Calculated properties

crystal	space group	case	method	remark	VBM depth below vacuum [eV]
YHBrI	P63mc	sheet, 3 layers	LDA	doubtful	5.82
Fr2Te3 (110)	Cmc21	13.9 Å thick	PBEsol	-	4.00
scheelite-type ScVO4 (001)	-	10.6 Å thick	r2SCAN+D3(BJ)-ATM	-	8.12
BaMgBiF	P4/nmm	(100) surface, 9.3 Å film	r2SCAN+D3(BJ)-ATM	-	3.27
LaBS3	P21/m	(100) surface, 5.0 Å film	HSE06	-	6.32
BaIn2Te4 (100)	I422	16.9 Å thick	HLE17	-	6.69
Al2O3	P63/mmc	(10-10) surface, 7.8 Å film	r2SCAN+D3(BJ)	-	6.52
Rb2MgFeH6 (11-20)	P-3m1	9.0 Å thick	v2-sregTM	-	2.69
WSTe	R3m	freestanding sheet, 2L	rVV10	doubtful	3.69
V2MnBr6	C2/m	freestanding sheet, 2L	HSE12	not the ground state	6.86
Zr3S5Te	P31m	freestanding sheet, 3L	LDA	-	6.09
CdZn2SSe2 (100)	I-4m2	8.0 Å thick	HISS	-	6.55
Cu2SnTe3	Imm2	(100) surface, 4.3 Å film	r2SCAN	-	4.66
Sn2Ge3SeTe4	R3m	(11-20) surface, 8.5 Å film	r2SCAN	-	4.84
Ca3SeC3 (11-20)	P-6m2	4.0 Å thick	LDA	-	3.30
HfTeSe4	C2/m	freestanding sheet, 1-layer-thick film	HSE06+D3	-	5.90
Sn2TeS6	P-31m	freestanding sheet, 2L	revTPSS	-	6.03
CdZnSeTe	Cc	(010) surface, 4.3 Å film	HSE06	-	6.16
CrMnSb2O8 (010)	Cmmm	9.9 Å thick	r2SCAN	not the ground state	6.39
TiRuO3 (001)	P21/m	13.4 Å thick	HSE06	-	6.19
CuInO3 (11-20)	R3m	6.8 Å thick	HSE06	-	6.64
W3MoS4Te4	-	Se substituting for S (site 2 of 2) in a sheet, 1 in 12	r2SCAN	-	5.22
BiSbSTe2	Cm	freestanding sheet, 1-layer-thick film	HSE06@PBE	doubtful	5.30
Pb4SnSe5 (100)	Immm	4.3 Å thick	HSE06	-	5.06